Calculated properties

## Pb$_2$Sn$_2$S$_2$TeSe (Pmm2), 1 + 1 superlattice
DFT (PBE) results
average bond length from Se to its 6 closest atoms: 3.060 Å